| Formula | Symmetry | Theory | Spin magnetic moment μS on the rhodium atom [μB] | Spin magnetic moment μS on the manganese atom [μB] |
|---|---|---|---|---|
| Heusler Rh2MnSn | Fm-3m | r²SCAN+D4 | 0.52 | 4.00 |